Computed values

luzonite-type In0.25Ga0.75As, vacancy-mediated In self-diffusion, ion charge: 3, path: the easiest; r2SCAN+rVV10 on a learned potential's paths; migration barrier by its own sites alone: 3.60 eV
cubic ordered In0.75Al0.25Sb [#215], vacancy-mediated Al self-diffusion, ion charge: 3, path: the easiest; r2SCAN+rVV10 on a learned potential's paths; migration barrier by its own sites alone: 2.38 eV
MgZn3Se4 [P-43m], Mg migration by the vacancy mechanism, charge: 2, path: the easiest; r2SCAN on a learned potential's paths; migration barrier by its own sites alone: 1.66 eV
monoclinic Al7YN8 [#8], vacancy-mediated Y self-diffusion, ion charge: 3, path: the easiest; r2SCAN on a learned potential's paths; migration barrier by its own sites alone: 4.25 eV
cubic ordered Ga0.75Al0.25P [#215], vacancy-mediated Al self-diffusion, ion charge: 3, path: the easiest; HSE06 on a learned potential's paths; migration barrier by its own sites alone: 3.67 eV